DFT results

* CuAsTe [Pnma]: r²SCAN volume 24.7 Å³/atom